Simulation summary

| Compound | Symmetry | Theory | Calculated E_g [eV] |
|---|---|---|---|
| MgHgO₂ | Pmmn | HSE06 | 0.67 |